Calculations on ZnCd2F2Br4 (Immm) with DFT-r2SCAN yield a ΔE relative to the I4/mmm configuration of -38.61 meV atom⁻¹.

Calculations on ordered Sc0.75Al0.25N (#65) with DFT-r2SCAN (remark: doubtful: it includes the strain energy of another functional's geometry) yield a ΔE relative to the I4/mmm configuration of -20.13 meV atom⁻¹.

Calculations on PtNi2 (#65) with MEAM (force field) yield a ΔE relative to the I4/mmm configuration of -78.37 meV atom⁻¹.

Calculations on Co2NiSi6 (#63) with DFT-r2SCAN (remark: doubtful: it includes the strain energy of another functional's geometry) yield a ΔE relative to the I4/mmm configuration of -3.454 meV atom⁻¹.

Calculations on Hf2NbN3 (Cmmm) with DFT (LDA) (remark: doubtful: it includes the strain energy of another functional's geometry) yield a ΔE relative to the I4/mmm configuration of 14.74 meV atom⁻¹.

Calculations on YSc2AlN4 (#119) with DFT-PBEsol yield a ΔE relative to the I4/mmm configuration of 35.40 meV atom⁻¹.

With DFT-PBEsol, we obtain for Hf2Ag (Cmcm) (remark: doubtful: it includes the strain energy of another functional's geometry) a ΔE relative to the I4/mmm configuration of 185.5 meV atom⁻¹.